We ran OrbMol (a learned potential, on PBE0 structures) on the insertion of SiCl(NH2) into the H3Si–NH2 bond and found that its well depth of the reactant complex is 29.70 kJ mol⁻¹, its E(TS) − E(separated reactants) for insertion is 38.76 kJ mol⁻¹ and its reaction energy ΔE is -130.37 kJ mol⁻¹.
We ran CCSD(T) at the basis limit on the insertion of AlF into H3Ge-F and found that its well depth of the reactant complex is 25.86 kJ mol⁻¹, its E(TS) − E(separated reactants) for insertion is 14.87 kJ mol⁻¹ and its reaction energy ΔE is -215.77 kJ mol⁻¹.
When the oxidative addition of the H3Si–Br bond to SiF2 is calculated with OrbMol (a learned potential, on PBE0 structures), the well depth of the reactant complex is 13.92 kJ mol⁻¹, the E(TS) − E(separated reactants) for insertion is 63.06 kJ mol⁻¹ and the reaction energy ΔE is -121.27 kJ mol⁻¹.
We ran CCSD(T) at the basis limit on the insertion of AlF into the H3Si–NH2 bond and found that its well depth of the reactant complex is 23.77 kJ mol⁻¹, its E(TS) − E(separated reactants) for insertion is 71.91 kJ mol⁻¹ and its reaction energy ΔE is -107.95 kJ mol⁻¹.
We ran OrbMol (a learned potential, on PBE0 structures) on the insertion of AlF into the H3Si–OH bond and found that its well depth of the reactant complex is 30.17 kJ mol⁻¹, its E(TS) − E(separated reactants) for insertion is 64.54 kJ mol⁻¹ and its reaction energy ΔE is -100.86 kJ mol⁻¹.
We ran MP2 (PySCF) on the oxidative addition of the ClH2Si–Br bond to Al(CH3) and found that its well depth of the reactant complex is 10.85 kJ mol⁻¹, its E(TS) − E(separated reactants) for insertion is 14.69 kJ mol⁻¹ and its reaction energy ΔE is -188.99 kJ mol⁻¹.
We ran OrbMol (a learned potential, on PBE0 structures) on the insertion of SiH2 into the H3Si–PH2 bond and found that its well depth of the reactant complex is 88.60 kJ mol⁻¹, its E(TS) − E(separated reactants) for insertion is -1.99 kJ mol⁻¹ and its reaction energy ΔE is -218.28 kJ mol⁻¹.
We ran OrbMol (a learned potential, on PBE0 structures) on the oxidative addition of the H3CH2Si–Cl bond to SiF2 and found that its well depth of the reactant complex is 17.23 kJ mol⁻¹, its E(TS) − E(separated reactants) for insertion is 65.55 kJ mol⁻¹ and its reaction energy ΔE is -117.84 kJ mol⁻¹.
We ran HSE06 (Psi4) on the insertion of AlH into H3Ge-OH and found that its well depth of the reactant complex is 57.69 kJ mol⁻¹, its E(TS) − E(separated reactants) for insertion is -40.74 kJ mol⁻¹ and its reaction energy ΔE is -262.85 kJ mol⁻¹.
When the insertion of Al(CH3) into H3Si-PH2 is calculated with MP2 (PySCF, basis: jun-cc-pV(Q+d)Z), the well depth of the reactant complex is 14.76 kJ mol⁻¹, the E(TS) − E(separated reactants) for insertion is 40.36 kJ mol⁻¹ and the reaction energy ΔE is -148.47 kJ mol⁻¹.
When the insertion of CF(OCH3) into the H3Si–AsH2 bond is calculated with r2SCAN (Psi4), the well depth of the reactant complex is 6.07 kJ mol⁻¹, the E(TS) − E(separated reactants) for insertion is 21.57 kJ mol⁻¹ and the reaction energy ΔE is -130.70 kJ mol⁻¹.
When the insertion of Si(OH)2 into the H3Ge–OH bond is calculated with OrbMol (a learned potential, on PBE0 structures), the well depth of the reactant complex is 27.13 kJ mol⁻¹, the E(TS) − E(separated reactants) for insertion is 5.10 kJ mol⁻¹ and the reaction energy ΔE is -213.02 kJ mol⁻¹.